DFT results

We ran DD-PBE0 on HSE06 geometries on a Fe–S defect pair (Fe$_{Ga}$–S$_{N}$) in GaN (charge +1, spin 5/2, about C3v symmetry, nucleus: Ga with 4 N at 1.93 to 1.96 Å, 2.92 Å from the atom with the most spin, mean of 3 alike) (remark: the isotropic part lacks core polarization) and found that its A$_{iso}$(⁶⁹Ga) is 6.40 MHz and its ⁶⁹Ga anisotropic hyperfine parameter b (A∥ = a + 2b) is 1.12 MHz.